Calculated properties

Co diffusion along the (11-21)[1-100] symmetric tilt grain boundary in hcp Ru; PBEsol (remark: the same calculation in r2SCAN missed its lab check); ΔE_seg (reference: most stable solute site in bulk Ru, negative = segregation favored): -0.25 eV